According to HSE06 on r²SCAN geometries, a Zn atom (bonded to 5 O; 3.62 Å from the defect) at an O vacancy (charge 0; the missing O was bonded to 3 In and 1 Ga; nearest metals Ga at 1.4 Å, In at 1.9 Å, In at 2.2 Å, In at 2.6 Å and Ga at 3.4 Å) in amorphous InGaZnO$_4$ (remark: such values missed their lab check; a learned potential made the glass) has a C_Q(⁶⁷Zn) of 25.6 MHz.